Simulation summary

Q: What does GGA-PBE give for Al₉Co₂Eu (space group P6/mmm, no. 191) (+1.5% uniaxial strain along [1-100])?
A: The magnetization M is 0.58 Bohr magnetons per atom.

Q: What does GLLB-SC give for Ga₂PAs (space group P3m1, no. 156) (+4.5% biaxial strain in the (0001) plane)?
A: The CBM effective mass is 0.13 m_e.

Q: What does r2SCAN meta-GGA give for 3R-AlCuO₂?
A: The lowest zone-center optical phonon frequency (negative if imaginary) is 160.1 cm-1.

Task: estimate the DFT-LDA result for V2S5 (space group Cmmm) (at 0.5 GPa).
Answer: magnetization M 0.02 Bohr magnetons per atom

Q: What does PET-MAD-S 1.6 (machine-learned potential) give for Na₃K₂I₅ (space group I4/mmm, no. 139)?
A: The C44 is 6.28 GPa, the Voigt-Reuss-Hill Poisson ratio ν_VRH is 0.256, the aggregate compressional wave velocity VP is 2.800 km s⁻¹, the vt (polycrystal) is 1.604 km s⁻¹ and the θD from elastic constants is 158.1 K.

Task: estimate the DFT-LDA result for Hg₂H (space group P3̄m1, no. 164).
Answer: E_f 0.32 eV/atom

Q: What does PET-OMat-S (machine-learned potential) give for W₂CrCN₂ (space group Amm2, no. 38)?
A: The E_f is -0.25 eV/atom.

Task: estimate the DFT-LDA result for ScBN₂ (space group R3m, no. 160) (on the lattice of AlBN2).
Answer: computed minimum direct energy gap 2.700 eV

Q: What does PET-MAD-S 1.6 (machine-learned potential) give for InAl₇N₄P₄ (space group Cm, no. 8) (+2% biaxial strain in the (010) plane)?
A: The average volume per atom is 15.7 Å3/atom.

Task: estimate the PBE0@PBE result for Ge₃Si₁₃ (space group Cm, no. 8) (-2% uniaxial strain along [100]).
Answer: computed band gap 1.53 eV

Task: estimate the RPBE result for C3Si (space group P-4m2) (+2% biaxial strain in the (001) plane) (remark: without LO-TO splitting).
Answer: highest Γ-point phonon frequency 1004 cm-1

Task: estimate the r2SCAN meta-GGA result for rhombohedral ScF₃ (space group R3̄c, no. 167) (remark: doubtful).
Answer: lattice constant a 5.689 Å

Task: estimate the GGA-PBE result for Mo₂W₂Ta (space group Fmm2, no. 42).
Answer: longest W bond length in the first coordination shell 3.248 Å

Q: What does GGA-PBEsol give for VMg₃N₃ (space group Cmcm, no. 63)?
A: The E_f is -0.92 eV/atom.

Q: What does GGA-PBEsol give for Pd₂BaPSb (space group P4mm, no. 99) (remark: without LO-TO splitting)?
A: The highest Γ-point phonon frequency is 282 cm-1.

Task: estimate the PET-OMAD-S+D3(BJ) (machine-learned potential) result for GeSi2N4 (space group P21/m) (+0.8% biaxial strain in the (001) plane).
Answer: E(ε) − E(0) 1.716 meV atom⁻¹ and average in-plane normal stress (+ tensile, − compressive) 3.123 GPa